## Rh6YZn5 (space group Immm, no. 71)
r²SCAN results
nearest neighbours (Rh–Zn): 2.57 Å
nearest neighbours (Y–Rh): 2.74 Å

## LiTlAgCl3 (space group P21/m)
r2SCAN+rVV10 results
nearest neighbours (Li–Cl): 2.35 Å
nearest neighbours (Ag–Cl): 2.53 Å
nearest neighbours (Tl–Cl): 3.09 Å